Simulation summary

At the r2SCAN+rVV10 level, GeTe2 (space group P63mc) shows a ΔE_f of 0.07 eV per atom.
At the optB86b-vdW level, BeCd2Te3 (space group Cmc21) (remark: doubtful: it includes the strain energy of another functional's geometry) shows a ΔE_f of -0.36 eV per atom.